formula & symmetry & system & functional & remark & computed min. direct gap [eV] \\
\hline
RbBH4 & - & (001) film, about 10 Å thick (on the ordered crystal's own axes), with Cl for the outermost H & r2SCAN & - & 1.677 \\
Ba2SnO4 & I4/mmm & (001) surface, 13.4 Å film & HSE06@PBE & - & 3.836 \\
ordered GeSe₀.₅Te₀.₅ & P2₁/m, #11 & isolated sheet, 2-layer stack & HSE06@PBE & doubtful: the cells may differ in a second way, such as a distortion that only some of them made, so their differences needn't come from the stated change & 0.733 \\
ordered Hf₀.₅Zr₀.₅O₂ & P2₁, #4 & - & PBE & - & 3.734 \\